Computed values

Within r²SCAN, a substitutional K impurity at the Al site in cubic AlGa7As8 (space group F-43m, No. 216) (chemically ordered alloy) is found to have a distance from the K atom to its nearest neighbour, As (charge 0) of 2.82 Å, a displacement of the K atom from the lattice site (charge 0) of 1.20 Å, a distance from the K atom to its nearest neighbour, As (charge -1) of 2.80 Å, a displacement of the K atom from the lattice site (charge -1) of 1.02 Å, a distance from the K atom to its nearest neighbour, As (charge -2) of 2.86 Å and a displacement of the K atom from the lattice site (charge -2) of 0.98 Å.